First-principles data

A Ga atom (bonded to 4 O; 3.94 Å from the defect) at an O vacancy holding one H (charge +1; as H on metal; the missing O was bonded to 1 In and 2 Ga; nearest metals Ga at 1.8 Å, In at 2.3 Å, Ga at 2.7 Å, In at 3.6 Å and In at 3.6 Å) in amorphous 4:1:1 indium-gallium-zinc oxide was studied in LAK on r2SCAN geometries (remark: such values missed their lab check; a learned potential made the glass), where its quadrupole coupling C_Q of ⁷¹Ga equals 22.1 MHz.
Within ωB97M-V//ωB97X-D3(BJ), the gas-phase protolysis MoH2Cp2 + HCl → MoHCp2Cl + H2 (remark: this method missed its lab check on activation energies) is found to have an activation enthalpy at 298 K (from separated reactants, singlet path) of 103.4 kJ/mol.
An Al atom (bonded to 5 O at 1.79 to 2.07 Å; 2.0 Å from the defect's centre; 1.8 Å into the amorphous Al2O3 from the interface) at an O vacancy with added 2 H (charge +4; 0.1 Å into the amorphous InGaZn4O7 from the interface) in a stack of Al2O3 on InGaZn4O7 (both amorphous) was studied in HSE06 ΔSCF (remark: atoms' shifts narrowly missed their lab check; one small model of the interface; includes a wider rearrangement of the stack; the passivant doesn't stay bonded at the defect; the frozen core made Al's shifts 12% off in test molecules), where its core-level Al 2p binding-energy shift (relative to the mean line inside the amorphous Al2O3 without the defect) equals 2.02 eV.
Within DFT-PBEsol, Ga1 In1 O4 Zn1 (R3m) (ordered model, O site coordinated by 3 Ga and 1 Zn) is found to have an on-site force constant of O (softest direction) of 5.9 eV/Å², an on-site force constant of O (intermediate direction) of 17.6 eV/Å² and an on-site force constant of O (stiffest direction) of 17.6 eV/Å².
a bilayer of α-In2Se3-type In2S3 (fourfold side down) in AbBcA BaAcB stacking (stacking listed bottom to top, anions in uppercase) was studied in DFT (LDA) (remark: not checked against measurements; rough, as the gap is nearly or fully closed; a layer's own planes slip at some shifts, so it may keep its form only by symmetry), where its interlayer spacing between the facing atomic planes equals 2.802 Å, its electrostatic potential step (vacuum above minus below) equals -2725.7 mV, its interlayer shear mode of rigid layers equals 15.9 cm-1 and its interlayer breathing mode of rigid layers equals 26.8 cm-1.
Within PBEsol on HSE06 geometries, oxygen in an interstitial position next to oxygen in an interstitial position in 4H-SiC (4H polytype, charge +1, spin 1/2, about Cs symmetry, nucleus: Si with 1 O at 1.71 Å and 3 C at 1.84 to 1.86 Å, 2.53 Å from the atom with the most spin) (remark: this charge is never the stable one) is found to have a net spin on the atom (in its Voronoi cell) of 0.009 electrons.
CaCu5 (P6/mmm) was studied in r2SCAN + Boltzmann transport (remark: this method missed its lab check), where its phonon-limited resistivity at 673 K (along a) equals 17.2 μΩ cm, its phonon-limited resistivity at 673 K (along c) equals 9.04 μΩ cm and its phonon-limited resistivity at 673 K (averaged over directions) equals 13.2 μΩ cm.
Within r2SCAN+rVV10, initially bare bixbyite Y2O3(111), after adsorbing 9.3 HF per nm² (1.94 nm² cell) (remark: a rebuilt layer, which a real surface needn't reach) is found to have a highest occupied level of the slab's upper half (relative to vacuum) of -6.36 eV and a lowest unoccupied level of the slab's upper half (relative to vacuum) of -1.23 eV.
The reaction Ru(tmm)(CO)3 → Ru(tmm)(CO)2* + CO (Ru(tmm)(CO)3 = tricarbonyl(trimethylenemethane)ruthenium) at a full inhibitor layer of trimethoxy(propyl)silane (bound by Si(nPr)(OMe)3 + H* → SiC5H13O2* + CH4O; 2.0 per nm²) on amorphous TiO2 with 4.1 OH per 100 Å² of surface (surface cell area 1.46 nm²) was studied in ωB97M-V//r2SCAN+rVV10 (remark: not checked against measurements; its electronic state is in doubt; one patch of a glass that a learned potential made), where its transition-state energy (relative to the separated reactants) equals 1.02 eV, its activation barrier (from the adsorbed state) equals 1.74 eV and its reaction energy (from the separated reactants to the adsorbed products) equals 0.52 eV.
Within DFT-r2SCAN, a substrate-free layer, 0.43 nm thick, parallel to the (001) plane of Si2 Ti1 (Fddd) (cell axes a, b, c in order of increasing length, atomic layers: 2, temperature: 300 K, transport direction: [100]) (remark: not checked against measurements) is found to have a ballistic conductance per width of 4.59 G₀/nm, a ballistic conductance per cross-sectional area of 0.834 ×10¹⁵ S/m², a ratio to the bulk's ballistic conductance per area of 1.25 and a ratio to the bulk's conductivity (at the same constant relaxation time) of 0.920.
An O atom (bonded to 4 In at 2.08 to 2.52 Å) in amorphous In2O3 (defect-free, quenched sample 2) was studied in HSE06 on r2SCAN geometries (remark: such values missed their lab check; a learned potential made the glass), where its quadrupole coupling C_Q of ¹⁷O equals -3.78 MHz.
A Zn atom (bonded to 3 O and 1 H; to 4 O without the defect; 1.66 Å from the defect) at an O vacancy holding one H (charge -1; as H on metal; the missing O was bonded to 1 In, 1 Ga and 1 Zn; nearest metals Ga at 1.8 Å, Zn at 2.0 Å, In at 2.5 Å, Zn at 3.0 Å and Zn at 3.3 Å) in amorphous In-Ga-Zn oxide (In:Ga:Zn = 2:1:2) was studied in DFT-r2SCAN (remark: not checked against measurements; a learned potential made the glass; it may ionize in a larger cell; metals trap two of the electrons, and in HSE06 such forms are almost never as stable as charge +1; includes a lasting rearrangement of the glass; without the cell's charged background, about 0.2 eV higher per unit of positive charge; with the core hole its sign may differ), where its initial-state Zn 1s binding-energy shift (relative to its element's mean in the defect-free film) equals 0.96 eV and its initial-state Zn 1s binding-energy shift (relative to the same atom without the defect) equals 1.00 eV.